We ran PBEsol on a (10-10) film of Cs2CaCdI6 (about 7 Å thick, with Br for the outermost I) and found that its E_vac − E_VBM is 5.44 eV.
When a sheet of 16H polytype of CdI2 [P63mc] (2 layers) is calculated with LDA, the E_vac − E_VBM is 6.38 eV.
We ran r²SCAN on the (110) surface plane of tetragonal zinc oxide (ZnO) [I4cm] (13.5 Å film) and found that its E_vac − E_VBM is 6.11 eV. When ZnO (P63mc) is measured, the ionisation energy is 7.3 eV (n-type, depends on adsorbed gases).
We ran mTASK on the (010) surface plane of orthorhombic InGa2P2Sb [Imm2] (10.3 Å film) and found that its E_vac − E_VBM is 4.37 eV.
When the (110) surface plane of cubic Fr2RbLuF6 [Fm-3m] (6.8 Å film) is calculated with HSE06, the E_vac − E_VBM is 8.14 eV.
When the (11-20) surface plane of trigonal Ga3AlP2Sb2 [P3m1] (10.2 Å film) is calculated with rMS-RPBEl, the E_vac − E_VBM is 4.77 eV.
We ran HSEsol on the (100) surface plane of orthorhombic K3F2Br [Immm] (10.7 Å film) and found that its E_vac − E_VBM is 5.64 eV.
We ran HLE16 on the (110) surface of CuBiSF2 [Cmcm] (14.7 Å film) and found that its E_vac − E_VBM is 6.89 eV.
We ran PBEsol on the (110) surface plane of orthorhombic PbBiO2Cl [Cmcm] (10.2 Å film) and found that its E_vac − E_VBM is 5.33 eV.
We ran HSE06 on the (11-20) surface plane of rhombohedral barium hexafluorosilicate (BaSiF6) [R-3m] (14.4 Å film) and found that its E_vac − E_VBM is 10.35 eV.
When an atomically thin sheet of orthorhombic sodium tin bromide (NaSnBr3) [Cmc21] (1 layer) is calculated with LDA, the E_vac − E_VBM is 6.67 eV.
We ran r²SCAN+rVV10 on the (010) surface plane of monoclinic Pb3SSe2 [P21/m] (8.5 Å film) and found that its E_vac − E_VBM is 4.83 eV.
When a sheet of TaWReS6 [Cm] (3 layers) is calculated with optB88-vdW (remark: doubtful), the E_vac − E_VBM is 5.31 eV.
We ran HISS on the (100) surface of CsCdAs [P4/nmm] (6.9 Å film) and found that its E_vac − E_VBM is 3.47 eV.
We ran HSE06 on the (110) surface of BaScAgS2Se [Cmcm] (11.5 Å film) and found that its E_vac − E_VBM is 5.05 eV.
We ran r²SCAN on the (11-20) surface plane of trigonal CaRu2O6 [P-31m] (5.2 Å film) and found that its E_vac − E_VBM is 4.78 eV.
When the (010) surface plane of monoclinic NaHClBr [Cm] (6.6 Å film) is calculated with TASK, the E_vac − E_VBM is 6.88 eV.
We ran PBEsol on the (010) surface plane of orthorhombic Y3Sc2InN6 [Cmmm] (7.1 Å film) and found that its E_vac − E_VBM is 3.39 eV.
We ran r²SCAN+SOC on the (110) surface of HfS [I41md] (11.9 Å film) and found that its E_vac − E_VBM is 2.87 eV.
When an atomically thin sheet of WReS4 is calculated with LDA, the E_vac − E_VBM is 5.93 eV.
When the (001) surface of Ba2MgO3 [C2/c] (6.2 Å film) is calculated with SG4, the E_vac − E_VBM is 3.97 eV.
When the (001) surface plane of monoclinic CsAuTeSe2 [C2/c] (3.6 Å film) is calculated with PBEsol+D3, the E_vac − E_VBM is 4.67 eV.
We ran r²SCAN on the (001) surface of HfVO4 [P21/c] (14.6 Å film) and found that its E_vac − E_VBM is 4.84 eV.
We ran HSE06 on the (100) surface plane of orthorhombic Rb2GeClBr3 [Immm] (5.2 Å film) and found that its E_vac − E_VBM is 5.35 eV.